| crystal | symmetry | functional | formation energy [eV/atom] |
|---|---|---|---|
| ZrFeGa | P-62m | PBEsol | -0.44 |